First-principles data

## orthorhombic MgNbB4 [Pmmm, no. 47]
anisotropic Eliashberg theory in r2SCAN results
anisotropic Eliashberg Tc (r2SCAN, with any spin-orbit correction): 0.0 K

## AgNO3 [Pbca]
HSE06+D3 results
formation energy from the elements: -0.24 eV atom⁻¹
measured: formation enthalpy = -124.4 kJ/mol, or -0.2579 eV/atom (298 K)

## Cu5O2(AsO4)2 [P-1]
r2SCAN+U results
calculated smallest direct gap: 1.77 eV
calculated fundamental gap including spin–orbit effects: 1.64 eV

## trigonal K6O [P-3m1, no. 164], (01-12) slab
DFT (r2SCAN) results
remark: perhaps lowered by a distortion
surface energy: 0.09 J m-2

## hexagonal ZrCoIn [P-62m, no. 189], (21-31) slab
DFT (r2SCAN) results
surface energy: 1.66 J m-2

## Sr4SiAs4 [P-43n], (110) surface
r2SCAN+rVV10 results
surface energy: 1.12 J m-2

## orthorhombic LiAlTiO4 [Imma, no. 74]
r2SCANh, of the electrons alone, at long wavelengths results
optical birefringence: 0.308
optical index n: 1.936

## rhombohedral TiAs2Se2 [R-3m, no. 166], spin-orbit: if heavy
isotropic Eliashberg theory in r2SCAN results
remark: relaxed again to a c axis 7% longer than its try's
Tc (isotropic Migdal–Eliashberg): 0.0 K

## monoclinic YBiO4 [P2/c, no. 13]
r2SCAN+rVV10 results
ρ_calc: 7.71 g/cm3
decomposition energy ΔEd (compound minus competing phases): -17 meV/atom
cohesive energy: 5.33 eV atom⁻¹

## monoclinic Ag3In8Ga [C2, no. 5], (001) slab
DFT (PBEsol) results
vacuum work function: 4.20 eV

## RbTaTeO6 [Imma]
hybrid DFT (HSE06) results
calculated band gap: 4.11 eV

## orthorhombic Sr2Ti5O12 [Amm2, no. 38]
DFT (r2SCAN) results
static dielectric constant κ: 62.3